Within TASK, Ta2Ni2Al in P4/mbm is found to have an electronic density of states near the Fermi level (within about 0.2 eV) of 0.501 states/eV per atom.